First-principles data

calcium vanadium oxide (CaV₄O₉) in P4/n, tetragonal / r²SCAN+U / root mean square atomic displacement (Ca, ∥ c, 298 K) 0.085 Å / Ca RMS displacement ⊥ c at 298 K 0.082 Å / root mean square atomic displacement (V, ∥ c, 298 K) 0.085 Å / V RMS displacement ⊥ c at 298 K 0.062 Å / root mean square atomic displacement (O, ∥ c, 298 K) 0.097 Å / O RMS displacement ⊥ c at 298 K 0.090 Å
strontium tin arsenide (SrSn₂As₂) in R3̄m, rhombohedral / r²SCAN+rVV10 / root mean square atomic displacement (Sr, ∥ c, 298 K) 0.109 Å / Sr RMS displacement ⊥ c at 298 K 0.097 Å / root mean square atomic displacement (Sn, ∥ c, 298 K) 0.098 Å / Sn RMS displacement ⊥ c at 298 K 0.104 Å / root mean square atomic displacement (As, ∥ c, 298 K) 0.099 Å / As RMS displacement ⊥ c at 298 K 0.092 Å
O₁₂P₃TaTi in R3c, rhombohedral / DFT-r2SCAN / root mean square atomic displacement (Ti, ∥ c, 298 K) 0.071 Å / Ti RMS displacement ⊥ c at 298 K 0.068 Å / root mean square atomic displacement (Ta, ∥ c, 298 K) 0.066 Å / Ta RMS displacement ⊥ c at 298 K 0.062 Å / root mean square atomic displacement (P, ∥ c, 298 K) 0.078 Å / P RMS displacement ⊥ c at 298 K 0.071 Å
thallium cadmium bromide (TlCdBr₃) in Pnma, orthorhombic / r²SCAN+rVV10 / rms displacement of Tl along the a axis at 298 K 0.204 Å / rms displacement of Tl along the b axis at 298 K 0.167 Å / root mean square atomic displacement (Tl, ∥ c, 298 K) 0.174 Å / rms displacement of Cd along the a axis at 298 K 0.161 Å / rms displacement of Cd along the b axis at 298 K 0.127 Å / root mean square atomic displacement (Cd, ∥ c, 298 K) 0.148 Å
Bi₂(SO₄)₃ (bismuth sulphate) in C2/c, monoclinic / DFT-r2SCAN / rms displacement of O along the a axis at 298 K 0.128 Å / rms displacement of O along the b axis at 298 K 0.130 Å / root mean square atomic displacement (O, ∥ c, 298 K) 0.130 Å
BaMg₃O₁₄P₄ in P2₁/c, monoclinic / DFT-r2SCAN / rms displacement of Ba along the a axis at 298 K 0.078 Å / rms displacement of Ba along the b axis at 298 K 0.098 Å / root mean square atomic displacement (Ba, ∥ c, 298 K) 0.079 Å / rms displacement of Mg along the a axis at 298 K 0.077 Å / rms displacement of Mg along the b axis at 298 K 0.082 Å / root mean square atomic displacement (Mg, ∥ c, 298 K) 0.077 Å
Hf7ZrO16 in P-1 / DFT-r2SCAN / rms displacement of O along the a axis at 298 K 0.067 Å / rms displacement of O along the b axis at 298 K 0.067 Å / root mean square atomic displacement (O, ∥ c, 298 K) 0.074 Å
lanthanum tantalum oxide (La₃TaO₇) in P1̄, triclinic / DFT-r2SCAN / rms displacement of La along the a axis at 298 K 0.069 Å / rms displacement of La along the b axis at 298 K 0.073 Å / root mean square atomic displacement (La, ∥ c, 298 K) 0.067 Å / rms displacement of Ta along the a axis at 298 K 0.057 Å / rms displacement of Ta along the b axis at 298 K 0.063 Å / root mean square atomic displacement (Ta, ∥ c, 298 K) 0.066 Å
ε-tantalum mononitride in P6̄2m, hexagonal / DFT-r2SCAN / root mean square atomic displacement (Ta, ∥ c, 298 K) 0.040 Å / Ta RMS displacement ⊥ c at 298 K 0.043 Å / root mean square atomic displacement (N, ∥ c, 298 K) 0.054 Å / N RMS displacement ⊥ c at 298 K 0.054 Å
montroydite (mercury oxide) / r²SCAN+rVV10 / rms displacement of Hg along the a axis at 298 K 0.116 Å / rms displacement of Hg along the b axis at 298 K 0.132 Å / root mean square atomic displacement (Hg, ∥ c, 298 K) 0.124 Å / rms displacement of O along the a axis at 298 K 0.125 Å / rms displacement of O along the b axis at 298 K 0.171 Å / root mean square atomic displacement (O, ∥ c, 298 K) 0.129 Å
TlClO₄ (thallous perchlorate) in Pnma, orthorhombic / DFT-r2SCAN / rms displacement of O along the a axis at 298 K 0.225 Å / rms displacement of O along the b axis at 298 K 0.230 Å / root mean square atomic displacement (O, ∥ c, 298 K) 0.224 Å
indium gallium molybdenum oxide (InGa₂MoO₆) in C2/c, monoclinic / r²SCAN+U / rms displacement of Mo along the a axis at 298 K 0.063 Å / rms displacement of Mo along the b axis at 298 K 0.058 Å / root mean square atomic displacement (Mo, ∥ c, 298 K) 0.055 Å / rms displacement of O along the a axis at 298 K 0.083 Å / rms displacement of O along the b axis at 298 K 0.078 Å / root mean square atomic displacement (O, ∥ c, 298 K) 0.072 Å
BaLa2RuO7 in P21/c / DFT-r2SCAN / rms displacement of Ru along the a axis at 298 K 0.063 Å / rms displacement of Ru along the b axis at 298 K 0.066 Å / root mean square atomic displacement (Ru, ∥ c, 298 K) 0.065 Å / rms displacement of O along the a axis at 298 K 0.093 Å / rms displacement of O along the b axis at 298 K 0.101 Å / root mean square atomic displacement (O, ∥ c, 298 K) 0.094 Å
Ba₃O₅Sc₂Se in P4/mmm, tetragonal / DFT-r2SCAN / root mean square atomic displacement (Ba, ∥ c, 298 K) 0.094 Å / Ba RMS displacement ⊥ c at 298 K 0.086 Å / root mean square atomic displacement (Sc, ∥ c, 298 K) 0.075 Å / Sc RMS displacement ⊥ c at 298 K 0.067 Å / root mean square atomic displacement (O, ∥ c, 298 K) 0.108 Å / O RMS displacement ⊥ c at 298 K 0.089 Å
Sr3CaRhO6 in R-3c / DFT-r2SCAN / root mean square atomic displacement (O, ∥ c, 298 K) 0.077 Å / O RMS displacement ⊥ c at 298 K 0.085 Å
magnesium mercury oxide (Mg₃HgO₄) in Pmn2₁, orthorhombic / DFT-r2SCAN / rms displacement of O along the a axis at 298 K 0.086 Å / rms displacement of O along the b axis at 298 K 0.086 Å / root mean square atomic displacement (O, ∥ c, 298 K) 0.090 Å
Na₂O₁₂Te₄W in C2/c, monoclinic / DFT-r2SCAN / rms displacement of Te along the a axis at 298 K 0.091 Å / rms displacement of Te along the b axis at 298 K 0.101 Å / root mean square atomic displacement (Te, ∥ c, 298 K) 0.093 Å / rms displacement of O along the a axis at 298 K 0.112 Å / rms displacement of O along the b axis at 298 K 0.119 Å / root mean square atomic displacement (O, ∥ c, 298 K) 0.119 Å
cesium sodium titanium oxide (CsNaTiO₃) in Cmcm, orthorhombic / DFT-r2SCAN / rms displacement of Ti along the a axis at 298 K 0.087 Å / rms displacement of Ti along the b axis at 298 K 0.084 Å / root mean square atomic displacement (Ti, ∥ c, 298 K) 0.068 Å / rms displacement of O along the a axis at 298 K 0.100 Å / rms displacement of O along the b axis at 298 K 0.117 Å / root mean square atomic displacement (O, ∥ c, 298 K) 0.091 Å
OSr₂Te in P4/nmm, tetragonal / r²SCAN+rVV10 / root mean square atomic displacement (Sr, ∥ c, 298 K) 0.111 Å / Sr RMS displacement ⊥ c at 298 K 0.103 Å / root mean square atomic displacement (O, ∥ c, 298 K) 0.095 Å / O RMS displacement ⊥ c at 298 K 0.101 Å / root mean square atomic displacement (Te, ∥ c, 298 K) 0.106 Å / Te RMS displacement ⊥ c at 298 K 0.107 Å
BaFSbSe₂ in P1̄, triclinic / r²SCAN+rVV10 / rms displacement of Ba along the a axis at 298 K 0.096 Å / rms displacement of Ba along the b axis at 298 K 0.098 Å / root mean square atomic displacement (Ba, ∥ c, 298 K) 0.128 Å / rms displacement of Sb along the a axis at 298 K 0.128 Å / rms displacement of Sb along the b axis at 298 K 0.135 Å / root mean square atomic displacement (Sb, ∥ c, 298 K) 0.132 Å
Sr2SmNbO6 in P21/c / DFT-r2SCAN / rms displacement of Nb along the a axis at 298 K 0.060 Å / rms displacement of Nb along the b axis at 298 K 0.060 Å / root mean square atomic displacement (Nb, ∥ c, 298 K) 0.060 Å / rms displacement of O along the a axis at 298 K 0.093 Å / rms displacement of O along the b axis at 298 K 0.095 Å / root mean square atomic displacement (O, ∥ c, 298 K) 0.096 Å
lithium vanadium oxide (LiVO₂) in C2/m, monoclinic / r²SCAN+U / rms displacement of O along the a axis at 298 K 0.072 Å / rms displacement of O along the b axis at 298 K 0.068 Å / root mean square atomic displacement (O, ∥ c, 298 K) 0.074 Å
CdIn₂Se₄ (cadmium indium selenide) in P4̄2m, tetragonal / r²SCAN+rVV10 / root mean square atomic displacement (Cd, ∥ c, 298 K) 0.128 Å / Cd RMS displacement ⊥ c at 298 K 0.141 Å / root mean square atomic displacement (In, ∥ c, 298 K) 0.131 Å / In RMS displacement ⊥ c at 298 K 0.120 Å / root mean square atomic displacement (Se, ∥ c, 298 K) 0.123 Å / Se RMS displacement ⊥ c at 298 K 0.124 Å
BH₆Li₂N in R3̄, rhombohedral / DFT-r2SCAN / root mean square atomic displacement (H, ∥ c, 298 K) 0.249 Å / H RMS displacement ⊥ c at 298 K 0.236 Å